First-principles data

* HfSnSSe3, neutral sulfur-on-tin antisite defect in a sheet, 24-atom host supercell: HISS (remark: doubtful) ionization potential 6.8 eV
* monoclinic FrPbSb [C2/m, No. 12], antimony-site bismuth, substituted fraction x = 1/12: r2SCAN meta-GGA substitution energy 0.2 eV
* tetragonal NiAg2Cu4 [I4mm, No. 107]: EAM (force field) (remark: doubtful: it relaxed to a cell whose proportions differ from the given one's by over 8%) shear modulus (Hill average) 31.00 GPa, Young's modulus (Hill average) 85.06 GPa, elastic constant C11 140.0 GPa, elastic constant C12 74.88 GPa, elastic constant C13 115.2 GPa, elastic constant C33 153.4 GPa
* D019 Ti3Sn [P63/mmc], Ir substituting for Sn, 1 in 6: DFT-LDA density of states within about 0.4 eV of the Fermi level 1.290 states/eV per atom
* orthorhombic NbW2MoS8 [Pmm2, No. 25], neutral vacant sulfur site (site 3 of 4), 24-atom host supercell: optB88-vdW density of states within about 0.4 eV of the Fermi level 0.195 states/eV per atom
* tetragonal Ti4AuZn [P4/mmm, No. 123], titanium-site zirconium (next to 8 Ti and 4 Zn), substituted fraction x = 1/16: r2SCAN+SOC density of states within about 0.4 eV of the Fermi level 0.683 states/eV per atom
* rhombohedral Y2CI2 [R-3m, No. 166], neutral carbon-on-iodine antisite defect, 35-atom host supercell: r2SCAN+D3(BJ) mean outward shift of the defect site's first shell of neighbours 0.107 Å, largest shift of a host atom 0.613 Å
* tetragonal NdRuAsO [P4/nmm, No. 129]: GGA-PBEsol net moment 0.8 μB per atom
* NbRh5 [Cmmm], (100) surface, 7.7 Å film: HISS work function 4.8 eV
* rhombohedral Sc4Hf3ZrN8 [R-3m, No. 166], neutral zirconium-on-hafnium antisite defect, relative to the pure elements, supercell of 32 atoms: r2SCAN meta-GGA defect formation energy 0.0 eV
* trigonal Ga3As2Sb [P31m, No. 157], arsenic-site tellurium (site 2 of 2), substituted fraction x = 1/12: r2SCAN+SOC (remark: doubtful: it includes the strain energy of another functional's geometry) substitution energy 0.7 eV
* hexagonal YAlCO [P6_3mc, No. 186], carbon-site arsenic, substituted fraction x = 1/8: HSE06 hybrid DFT substitution energy 0.5 eV
* CsHg2TlTe3Se [P1]: HSE06 hybrid DFT median energy of the optical transitions 4.321 eV
* (101)-oriented tetragonal MgTi surface [P4/nmm, No. 129], slab thickness = 8.2 Å: PET-OMat-S (machine-learned potential) surface energy 1.2 J/m²
* monoclinic In3Al2N3P2 [Cm, No. 8]: HSE06 hybrid DFT calculated widest gap near the Fermi level 0.471 eV, calculated gap between filled and empty levels 0.471 eV
* In3GaN2As2 [Amm2], neutral As vacancy, 32-atom cell, from the pure elements: DFT-LDA (remark: doubtful: it includes the strain energy of another functional's geometry) defect formation energy 0.7 eV
* TiRuO3 [P21/m], (010) surface, 11.0 Å film: SOGGA electron affinity 3.9 eV
* GdSI, free-standing 2D crystal: r2SCAN meta-GGA ionization potential 6.9 eV
* Zr4SnSe10 [C2/m], sheet, 1 layer: HSE12s calculated band gap 1.0 eV
* monoclinic Mo2Ge3 [C2/m, No. 12]: BEEF-vdW density of states within about 0.2 eV of the Fermi level 0.557 states/eV per atom
* triclinic In4Al4As5PSb2 [P1, No. 1]: SevenNet-l3i5+D3(BJ) (machine-learned potential) bulk modulus 59 GPa
* monoclinic Sc5SbSe4 [C2/m, No. 12], selenium-site chlorine (site 1 of 2), substituted fraction x = 1/12: HSE06 hybrid DFT density of states within about 0.4 eV of the Fermi level 0.437 states/eV per atom
* hexagonal YNiZn4 [P-6m2, No. 187], zinc-site lithium (6-fold site), substituted fraction x = 1/24: HSE06 hybrid DFT density of states within about 0.4 eV of the Fermi level 0.438 states/eV per atom
* triclinic CrRh2Se4 [P-1, No. 2], rhodium-site manganese, substituted fraction x = 1/8: GGA-PBEsol density of states within about 0.4 eV of the Fermi level 0.590 states/eV per atom, spin polarisation near the Fermi level -0.33 %, net spin moment of the cell 4.117 μB, largest spin moment on one atom 3.391 μB
* TiPdIn [P-62m]: r2SCAN meta-GGA energy of formation -0.5 eV per atom
* ordered Sr0.5Ca0.5Ag, (110) slab, ≈11 Å thick, Ca → Ba substitution at the outermost Ca sites: HSE06 hybrid DFT work function 2.3 eV
* (110)-oriented L21 TaNi2Al surface, slab thickness = 12.6 Å: r2SCAN+rVV10 calculated band gap 0.0 eV [measured: bulk TaNi2Al (Heusler, Fm-3m): band gap 0 eV (a metal, no gap)]
* spinel nickel germanate, germanium-site lithium, substituted fraction x = 1/4: PBEsol+DMFT largest lasting moment of a d shell in the paramagnet 1.836 μB, largest instantaneous moment of a d shell 1.886 μB
* (11-20)-oriented rhombohedral CdZn4Se2Te3 surface [R3m, No. 160], slab thickness = 4.2 Å: GGA-PBEsol surface energy 0.2 J/m²
* CrMnSb2O8 [Cmmm]: HSE12s (remark: not the ground state) net moment 0.6 μB per atom
* tetragonal TaRu2RhAl2 [P4mm, No. 99], neutral vacant ruthenium site (site 4 of 4), relative to the pure elements, supercell of 48 atoms: PET-OMat-S (machine-learned potential) defect formation energy 1.4 eV
* tetragonal zinc gallate [I4_1/amd, No. 141], zinc-site chromium, substituted fraction x = 1/4: GGA-PBEsol (remark: doubtful: two programs disagree under PBEsol) largest spin moment on one atom 3.454 μB